{"formula": "ScVNi6", "sg": "P63/mmc", "xc": "r2SCAN", "remark": "the magnetic order is undecided", "net magnetic moment μ [μB per atom]": 0.02}